Simulation summary

SiH(NMe2)3 adsorbed on bare TiN(100), non-dissociative adsorption, θ = 0.86 nm⁻² / r2SCAN+rVV10 (remark: this method missed its lab check) / binding energy to the surface (negative if bound): -1.38 eV
the gas-phase dissociative ionization e⁻ + SiH(NHtBu) → Si(NHtBu) + H⁺ + 2 e⁻ / B2GP-PLYP-D3(BJ)//ωB97X-D3(BJ) (remark: not checked against measurements) / thermodynamic threshold (T = 0 K): 16.70 eV
amorphous HfO2 with 6.7 OH per nm², reaction O-H* + Ru(EtCp)2 → O-Ru(EtCp)* + EtCpH (Ru(EtCp)2 = bis(ethylcyclopentadienyl)ruthenium) at a full inhibitor layer of acetylacetone (enol) (bound by Hacac + OH* → C5H7O2* + H2O; 3.3 per nm²), less one molecule per cell,, 1.19 nm² cell, gas at 10 Pa / transition-state theory on r2SCAN+rVV10 (remark: not checked against measurements; a higher saddle may lie on the way; crowded by its periodic images; from a constrained structure, not a true saddle; one patch of a glass that a learned potential made; the separated products may be too high; with estimated vibrations) / common logarithm of the net per-site reaction rate in s⁻¹ at 150 °C, competition from other reactions ignored: -29.3 / common logarithm of the net per-site reaction rate in s⁻¹ at 250 °C, competition from other reactions ignored: -24.1 / common logarithm of the net per-site reaction rate in s⁻¹ at 350 °C, competition from other reactions ignored: -20.5
amorphous InGaZnO4 generated with a cooling rate of 3 K/ps, O atom (neighbours Ga at 1.93 Å (which has 4 O), Ga at 1.98 Å (5 O), Zn at 2.06 Å (4 O), In at 2.33 Å (6 O); 2.44 Å from the defect) at an O vacancy (charge 0; the missing O was bonded to 1 In, 1 Ga and 2 Zn; nearest metals Zn at 1.4 Å, Zn at 1.7 Å, In at 2.3 Å, Ga at 2.7 Å and Ga at 3.1 Å), spectral broadening 1 eV, measured ZnO peak used as the energy calibration standard / r2SCAN with half a core hole (remark: not checked against measurements; a learned potential made the glass; includes a lasting rearrangement of the glass) / O K-edge XANES peak height (absolute cross section, peak 1 of 2): 1.44 Mb / O K-edge absorption cross section at the 2nd of 2 peaks: 0.88 Mb
PtAl2 [Fm-3m], C migration by the interstitial mechanism, at the highest saddle for diffusion in three dimensions, C next to 2 Al and 2 Pt / DFT (r2SCAN) / d_min(C-Al): 1.93 Å / d_min(C-Pt): 2.05 Å / distance between the C atom and the closest Al site of the perfect lattice: 1.62 Å / jump length of C: 1.49 Å
Cu3Au [#221], shear displacement of 1/2[1-10] across the (111) slip plane, 2.19 Å between the planes across the cut, both in-plane directions shortened by 2% / RPBE on r2SCAN geometries (remark: not checked against measurements) / unstable stacking fault energy γ_usf with relaxation only normal to the slip plane: 386 mJ/m² / GSFE at full slip (normal relaxation only): 96.1 mJ/m²
amorphous In-Ga-Zn-O (In:Ga:Zn = 3:1:2), In atom (neighbours O at 2.15, 2.17, 2.17, 2.21, 2.24 and 2.31 Å; nearest metal Zn at 3.14 Å; 4.86 Å from the defect) at an O vacancy (charge +1; the missing O was bonded to 2 In and 1 Ga; nearest metals Ga at 1.7 Å, In at 2.2 Å, In at 2.4 Å, Ga at 3.2 Å and Zn at 3.4 Å) / HSE06 on r2SCAN geometries (remark: a learned potential made the glass; it may ionize in a larger cell; this form is never the stable one in HSE06) / local s spin magnetization inside the PAW sphere: 0.002 electrons / p-orbital spin population in the atom's PAW sphere: 0.001 electrons / d-orbital spin population in the atom's PAW sphere: 0.001 electrons
CHCCHCHCHC* dissociation into CCHCHCHC* and CH* on Ir(111) / harmonic transition-state theory on rev-vdW-DF2 (remark: this method missed its lab check on barriers) / log10 of the forward rate constant in s⁻¹ at 200 °C: 3.9 / log10 of the forward rate constant in s⁻¹ at 300 °C: 5.7 / log10 of the forward rate constant in s⁻¹ at 400 °C: 7.0 / log10 of the reverse reaction rate per site in s⁻¹ at unit coverages and 300 °C: -0.4